DFT results

Q: What does DFT-PBE give for the (010) surface of PtNiSi2 (space group Pmc21) (5.8 Å film)?
A: The density of states N(E) averaged over approximately E$_{F}$ ± 0.2 eV is 0.631 states/eV per atom.

Q: What does DFT-PBEsol give for the tetragonal SrAg$_{2}$As$_{2}$ (100) surface (space group P4/nmm) (film thickness 11.0 Å)?
A: The density of states N(E) averaged over approximately E$_{F}$ ± 0.2 eV is 0.255 states/eV per atom.

Task: estimate the DFT-PBEsol result for the (100) surface of Cu2Sb (space group P4/nmm) (6.1 Å film).
Answer: density of states N(E) averaged over approximately E$_{F}$ ± 0.2 eV 0.623 states/eV per atom

Q: What does r2SCAN+rVV10 give for the orthorhombic TiSi (010) surface (space group Cmmm) (film thickness 12.3 Å)?
A: The density of states N(E) averaged over approximately E$_{F}$ ± 0.2 eV is 0.640 states/eV per atom.

Q: What does AM05 give for TiCuAl4 (space group Amm2)?
A: The density of states N(E) averaged over approximately E$_{F}$ ± 0.2 eV is 0.340 states/eV per atom.

Task: estimate the DFT-PBE result for the orthorhombic Li$_{2}$Mg (100) surface (space group Cmcm) (film thickness 7.3 Å).
Answer: density of states N(E) averaged over approximately E$_{F}$ ± 0.2 eV 0.657 states/eV per atom

Task: estimate the DFT-PBEsol result for the (001) surface of Hf3S4 (space group C2/m) (5.6 Å film).
Answer: density of states N(E) averaged over approximately E$_{F}$ ± 0.2 eV 0.361 states/eV per atom

Task: estimate the r2SCAN+rVV10 result for a two-dimensional (2D) nanosheet of monoclinic PdTaNbS$_{6}$ (space group Cm) (thickness of 2 layers).
Answer: density of states N(E) averaged over approximately E$_{F}$ ± 0.2 eV 0.125 states/eV per atom

Task: estimate the DFT-r2SCAN result for the (100) surface of TiNiSi2 (space group Pmn21) (9.5 Å film).
Answer: density of states N(E) averaged over approximately E$_{F}$ ± 0.2 eV 0.440 states/eV per atom

Q: What does DFT-r2SCAN give for monoclinic HfTiSi$_{2}$ (space group P2$_{1}$/m)?
A: The density of states N(E) averaged over approximately E$_{F}$ ± 0.2 eV is 0.252 states/eV per atom.

Task: estimate the DFT-PBE result for the hexagonal ScCd$_{3}$ (0001) surface (space group P6$_{3}$/mmc) (film thickness 4.9 Å) (remark: doubtful).
Answer: density of states N(E) averaged over approximately E$_{F}$ ± 0.2 eV 1.146 states/eV per atom

Q: What does DFT-PBE give for AlB2-type ZrB2 (space group P6/mmm)?
A: The density of states N(E) averaged over approximately E$_{F}$ ± 0.2 eV is 0.101 states/eV per atom.

Task: estimate the DFT-r2SCAN result for the NiAs-type CrSb (10-10) surface (film thickness 13.9 Å).
Answer: density of states N(E) averaged over approximately E$_{F}$ ± 0.2 eV 0.415 states/eV per atom and largest local magnetic moment (spin contribution) 3.329 Bohr magnetons

Task: estimate the DFT-PBEsol result for trigonal Pt$_{2}$Ga$_{3}$ (space group P-3m1).
Answer: density of states N(E) averaged over approximately E$_{F}$ ± 0.2 eV 0.230 states/eV per atom

Q: What does WC give for monoclinic TiMo$_{5}$ (space group P2/m)?
A: The density of states N(E) averaged over approximately E$_{F}$ ± 0.2 eV is 0.622 states/eV per atom.

Q: What does DFT-PBE give for the half-Heusler NiMnSb (110) surface (space group F-43m) (film thickness 10.4 Å)?
A: The density of states N(E) averaged over approximately E$_{F}$ ± 0.2 eV is 0.357 states/eV per atom and the largest local magnetic moment (spin contribution) is 3.733 Bohr magnetons.